Calculated properties

Q: What does PBEsol give for Sc4LaBi3O12 (scandium lanthanum bismuth oxide) (P1, No. 1)?
A: The S-wave velocity of the polycrystalline material is 2.977 km s⁻¹ and the Debye temperature from elastic constants is 414.8 K.

Task: estimate the CAM-B3LYP result for InGaSSe (P3m1, No. 156) (+1.5% biaxial strain in the (0001) plane).
Answer: computed min. direct gap 3.522 eV

Q: What does LDA give for InAl3As2Sb2 (R3m)?
A: The direction-averaged hole mass m_h (harmonic mean) is 0.152 m0, the G_VRH is 33.13 GPa, the modulus of elasticity (Hill average) is 84.05 GPa, the stiffness matrix element C11 is 110.3 GPa and the stiffness matrix element C12 is 38.09 GPa.

Task: estimate the PET-OMat-S (machine-learned potential) result for intermetallic Pd2AgAl (P4/mmm, No. 123).
Answer: ΔH_f -0.61 eV/atom

Q: What does PET-OMAD-S (machine-learned potential) give for PtAlSi (F-43m)?
A: The ΔH_f is -0.75 eV/atom.

Task: estimate the vdW-DF2 result for Sc4N2SbTe (P-6m2).
Answer: ΔH_f -1.25 eV/atom

Q: What does LDA give for Sc2Al3AgSe8 (scandium aluminum silver selenide) (Imm2, No. 44)?
A: The computed band gap is 0.24 eV.

Q: What does GFN1-xTB (tight binding) give for In4AsP3 (Pm-3m, No. 221) (+2% uniaxial strain along [110])?
A: The lowest zone-center optical phonon frequency (negative if imaginary) is 30.37 1/cm.

Q: What does PBEsol give for intermetallic Y2ZnGa (P4/mmm, No. 123)?
A: The bulk modulus is 70 GPa.

Task: estimate the SevenNet-0 (machine-learned potential) result for Cs2SnBrCl3I2 (Fmm2, No. 42).
Answer: ΔH_f -1.38 eV/atom

Task: estimate the r2SCAN result for CuNiGe3O8 (Cm, No. 8) (-1.5% biaxial strain in the (100) plane) (remark: without LO-TO splitting).
Answer: highest Γ-point phonon frequency 761 1/cm

Task: estimate the r2SCAN result for CdZnSn2As4 (cadmium zinc tin arsenide) (I-4, No. 82) (at 1.5 GPa) (remark: without LO-TO splitting).
Answer: highest Γ-point phonon frequency 240 1/cm

Task: estimate the MACE-MPA-0 (machine-learned potential) result for intermetallic MgZrNi4 (F-43m, No. 216).
Answer: ΔH_f -0.42 eV/atom

Q: What does HSE06 give for Na3MnH6 (R-3) (-3.6% biaxial strain in the (11-20) plane)?
A: The volume per atom is 10.2 Å³ per atom.

Task: estimate the HSE06 result for intermetallic LaPtIn3 (I4mm, No. 107) (remark: without LO-TO splitting).
Answer: highest Γ-point phonon frequency 192 1/cm

Q: What does PET-MAD-S 1.6 (machine-learned potential) give for Sc2Ru3Al (Cmmm)?
A: The bulk modulus is 153 GPa.

Task: estimate the HISS result for intermetallic Nb2Ru (P-3m1, No. 164) (at 2 GPa).
Answer: lowest zone-center optical phonon frequency (negative if imaginary) 197.3 1/cm

Q: What does PBEsol give for Zr2AgAuZn2 (P-6m2) (at 5 GPa)?
A: The lowest zone-center optical phonon frequency (negative if imaginary) is 87.15 1/cm.

Q: What does HSE12s give for V4Ga2CN (P-3m1, No. 164) (remark: doubtful: the average over energy may be far from the value at the Fermi level itself, and can even change the other way)?
A: The density of states within about 0.2 eV of the Fermi energy is 0.406 states/eV per atom.

Task: estimate the MACE-MPA-0+D3(BJ) (machine-learned potential) result for Hg2MgZn3S4Se2 (Pm).
Answer: G_VRH 17.61 GPa, modulus of elasticity (Hill average) 48.07 GPa, ω_max(Γ) of the simulation cell 341.4 1/cm, formation energy referenced to the R3m phases of HgZn2S2Se and HgMg2S2Se 4.767 meV/atom, Poisson's ratio (Voigt–Reuss–Hill average) 0.365 and longitudinal sound velocity v_l (polycrystalline) 3.890 km s⁻¹

Q: What does vdW-DF-cx give for Si4As7N (R3, No. 146)?
A: The density of states within about 0.4 eV of the Fermi energy is 0.203 states/eV per atom.

Q: What does HSE06 give for PbZn3TeSSe2 (Cm, No. 8) (remark: doubtful: the cell and its end members may not have kept one structure)?
A: The formation energy referenced to the Cmm2 phases of PbZn3S2Se2 and PbZn3Te2Se2 is -7.677 meV/atom.

Q: What does r2SCAN-L give for AuAgF6 (P312) (remark: doubtful)?
A: The direction-averaged hole mass m_h (harmonic mean) is 1.081 m0.

Q: What does PET-MAD-S 1.6 (machine-learned potential) give for CGe9Si2 (P3m1, No. 156)?
A: The bulk modulus is 78 GPa.

Q: What does r2SCAN give for RbCsAuBi (Ama2)?
A: The volumetric mass density is 6.115 g/cm³, the nearest-neighbor distance averaged over all atoms is 3.183 Å, the lattice constant a is 7.340 Å, the unit-cell parameter b is 7.969 Å, the c-axis lattice parameter is 11.59 Å and the average of the 15 shortest interatomic distances from the Cs site is 4.217 Å.

Q: What does PBEsol give for delafossite copper gallium oxide?
A: The static ε_r is 10.5.

Task: estimate the HSE06 result for AgLiMgO2 (silver lithium magnesium oxide) (C2/m, No. 12) (on the lattice of KLiMgO2).
Answer: computed band gap 1.19 eV

Task: estimate the MVS result for intermetallic MnAu5 (Cmmm, No. 65) (on the lattice of MnPd5).
Answer: density of states within about 0.2 eV of the Fermi energy 0.307 states/eV per atom, spin polarisation in the vicinity of the Fermi level -19.54 % and largest atomic spin magnetic moment 4.153 μB

Task: estimate the PBEsol result for In3GaP3Sb (Pmm2, No. 25).
Answer: lowest zone-center optical phonon frequency (negative if imaginary) 40.62 1/cm

Q: What does AM05 give for V6SnGe (Pm-3)?
A: The volume per atom is 13.8 Å³ per atom.

Task: estimate the r2SCAN result for EuP2O4I (P4/mmm, No. 123).
Answer: net spin moment 0.78 μB/atom

Task: estimate the r2SCAN result for intermetallic KSrBi (F-43m, No. 216) (remark: doubtful).
Answer: direction-averaged hole mass m_h (harmonic mean) 2.736 m0